When HgSb$_{2}$O$_{6}$ in No. 162 is calculated with HSE, the calculated smallest direct gap is 2.99 eV, the mass density is 7.50 g/cm3 and the ΔE vs. competing phases is -34 meV atom⁻¹.
When AuTe2Br in Cmcm is calculated with HSE, the calculated smallest direct gap is 1.00 eV.
We ran HSE on InSn$_{2}$Cl$_{5}$ in No. 14 and found that its calculated smallest direct gap is 3.27 eV.
We ran r²SCAN on TlGe$_{3}$TeI$_{5}$ in No. 156 and found that its calculated smallest direct gap is 0.62 eV.